At the PBEsol+D3 level, ordered LiIn0.5Al0.5Se2 (I-4) shows a volume of 24 Å³ per atom.